First-principles data

AlSi₂₃C₂₃N (Cm, No. 8) was studied in r2SCAN, where its E_compound − E_competing phases equals 25 meV per atom.
a CuMnO₂(100) slab (C2/m, No. 12) (on: cation) was studied in r²SCAN+U, where its H₂O adsorption energy (ΔE_ads) at a cationic metal or metalloid center equals -0.45 eV, its NH₃ adsorption energy (ΔE_ads) at a cationic metal or metalloid center equals -0.61 eV and its cation-site adsorption energy of H₂O relative to that of NH₃ equals 0.16 eV.
GeSi₂ (Cmcm, No. 63) was studied in r2SCAN, where its bulk elastic modulus equals 89 GPa.
BeReON2H (Pm) was studied in r²SCAN+rVV10, where its volume equals 8.2 Å³/atom.